First-principles data

PdV$_{2}$C in R3m; GGA-PBEsol; Debye characteristic temperature from elastic data: 516.4 K
Fe2Co3Ge in P-3m1; GGA-PBEsol; atomic volume: 11.2 Å³ per atom
rock-salt HfN in Fm-3m, +1.8% shear strain between [001] and [110]; vdW-DF3-opt2; minimum optical phonon frequency ω$_{min}$ at the Γ point (imaginary modes negative): 493.9 cm⁻¹
LiRh$_{3}$Ca$_{2}$ in R$\bar{3}$m; HSE; polycrystalline transverse sound velocity: 2.453 km s⁻¹; Debye characteristic temperature from elastic data: 311.8 K
Mg$_{3}$BN$_{3}$ in P4/mmm; PET-OMAD-S (machine-learned potential); B$_{0}$: 121 GPa
SnAu$_{4}$Sb in P4mm; OFR2; atomic volume: 20.2 Å³ per atom
VPbO$_{2}$H in P4/mmm, in the unit cell of BaVO$_{2}$H; HSE; minimum optical phonon frequency ω$_{min}$ at the Γ point (imaginary modes negative): -170.6 cm⁻¹
Al$_{3}$GaInScP$_{6}$ in P3; DFT-LDA; atomic volume: 21.6 Å³ per atom
GaAl$_{3}$Y$_{4}$O$_{12}$ in P$\bar{1}$; HSE; unit-cell edge length a: 5.187 angstrom; lattice parameter b: 5.384 angstrom; unit cell dimension c: 7.407 angstrom; mass per unit volume: 5.606 g/cm3; mean NN distance: 1.973 angstrom
AuAgN$_{4}$Te$_{2}$ in P$\bar{1}$, ε_[010] = -0.75%, uniaxial; r²SCAN+D3(BJ)-ATM+SOC; calculated lowest direct band-gap energy E$_{dir}$: 0.926 eV
V$_{2}$Ta$_{2}$CN in P3m1; SOGGA; E$_{form}$: -0.78 eV per atom
Pd$_{5}$Zr in Cmmm; PET-OMat-S (machine-learned potential); atomic volume: 16.0 Å³ per atom
CsClF$_{6}$ in R$\bar{3}$; HSE; E$_{form}$: -1.11 eV per atom
Pd$_{2}$Ta in Immm, (001) in-plane biaxial strain of +1.2%; r²SCAN; longest Ta–neighbour distance in the first coordination sphere: 2.908 angstrom; ε$_{zz}$ (z normal to the (001) plane): -1.012 %
PbHf$_{3}$C in Cmcm; r²SCAN; E$_{form}$: -0.61 eV per atom
CoIrSi$_{2}$ in P2$_{1}$; optB88-vdW (remark: doubtful: it includes the strain energy of another functional's geometry); E$_{form}$: -0.45 eV per atom